compound  symmetry  case  functional  remark  result
Co atom inserted into amorphous SiOCN containing 11% H  -  for q = 0, averaged over cells with only the lowest-energy site of each counted  r2SCAN  this method missed its lab check; the glass is a bond-switching model  distance between Co and the closest atom 1.92 angstrom
tungsten (W)  Im-3m  Co on W's site at the 1/2⟨111⟩ 71° mixed dislocation, b = 1/2⟨111⟩, ξ ∥ ⟨111⟩, (110) glide plane, defect repeated periodically every 8.2 Å along the line  PBEsol  -  d<sub>NN</sub>(Co) at the dislocation core 2.4 angstrom; net charge of Co at the dislocation core from Löwdin population analysis 0.38 e; separation between the most favourable binding site and the centre of the dislocation core 1.4 angstrom; excess Voronoi volume of its most stable site in the clean dislocation core -3.1 %